DFT results

Ba6MgIn2 (space group C2/m, no. 12) | r2SCAN meta-GGA | shortest Mg–In distance: 2.94 Å | shortest Ba–In distance: 3.51 Å
MnNi4Ir (space group Cmmm, no. 65) | r2SCAN meta-GGA | volume-specific absorption cross-section σ_abs/V of a small sphere in H₂O (400–700 nm): 12 μm²/μm³ | volume-specific absorption cross-section σ_abs/V of a small sphere in H₂O (700–1350 nm): 3.3 μm²/μm³
MoCr4 (space group I4/m, no. 87) | r2SCAN meta-GGA | average Bader volume per Mo atom: 17.0 Å³ | average Bader volume per Cr atom: 12.6 Å³
MgRuSb (space group P4/nmm, no. 129) | r2SCAN meta-GGA | real part of the relative permittivity at 633 nm: 5.6 | ε″(633 nm): 13
CuFe2Cl8 (space group C2/m) | r²SCAN+U+rVV10 | hole eff. mass (b direction): 3.5 m0
KRuRhAs2 (space group I-4m2) | r2SCAN meta-GGA | ε″ (interband, 0.5 eV): 5.4 | ε″ (interband, 0.75 eV): 1.6 | ε″ (interband, 1 eV): 3.7 | ε″ (interband, 1.25 eV): 7.2 | ε″ (interband, 1.5 eV): 12 | ε″ (interband, 2 eV): 13
C13H14Cl2CoN2 (space group P2_1/m, no. 11) | r²SCAN+rVV10 | energy above the convex hull: 167 meV atom⁻¹ | cohesive energy (E_coh): 4.85 eV per atom | density ρ: 1.66 g/cm3
MgCm2IrO6 (space group P2_1/c, no. 14) | r2SCAN meta-GGA | E_form: -2.65 eV per atom